Formula, Space group, System, Functional, Remark, Result
(10-10)-oriented Pd2SrZn3 surface, "P6/mmm, hexagonal", -, r²SCAN, -, vacuum work function 2.52 eV
N3ScY2, "P-3m1, trigonal", interstitial sodium atom, a hydrogen-like model (on r2SCAN's band mass), a hydrogen-like estimate, donor ionisation energy (E_C − E_D) 0.00 eV; energy separation between the deepest defect level and the nearest band edge 0.00 eV
(010)-oriented MnO6Si2Zn surface, "P21/c, monoclinic", -, r²SCAN, perhaps lowered by a distortion, surface formation energy 1.29 J/m^2
Ga2MgN4Sn, "I-42m, tetragonal", -, r²SCAN, -, computed band gap 1.65 eV
O48Pm15Se8Y, "P1, triclinic", -, r²SCAN, -, E_f -2.50 eV per atom
(110)-oriented Al3Pd2Ti surface, "P4/mmm, tetragonal", -, r²SCAN, -, surface formation energy 1.56 J/m^2
CrNi15Si24, "P3m1, trigonal", -, r²SCAN, -, E_f -0.34 eV per atom
rock-salt PbSe, -, interstitial carbon atom, "r2SCAN+rVV10, against HSE06's band edges", -, donor ionisation energy (E_C − E_D) 0.56 eV; acceptor CTL w.r.t. VBM 0.56 eV; energy separation between the deepest defect level and the nearest band edge 0.16 eV
BiTe2Y3, "C2/m, monoclinic", -, r²SCAN, -, E_f -1.41 eV per atom
Cu2Sb-type MnAlGe, P4/nmm, (111) surface, r²SCAN, -, surface formation energy 1.20 J/m^2
Y6Ag5Tl, Cmmm, -, r²SCAN, -, bulk elastic modulus 71 GPa
(110)-oriented FeNbSb surface, "F-43m, cubic", no spin, r²SCAN, -, surface formation energy 2.12 J/m^2
Mg2GeN2, P42/mbc, (100) surface, GGA-PBEsol, -, surface formation energy 1.17 J/m^2
BaC2N2S2, "C2/c, monoclinic", -, HSE, -, computed smallest direct gap 5.10 eV
Ba3Rh4Zn4, "I-43m, cubic", -, r²SCAN, -, volume 22.3 Å^3/atom
SbSiTe3, "R-3, rhombohedral", -, rev-vdW-DF2, -, volume 32.2 Å^3/atom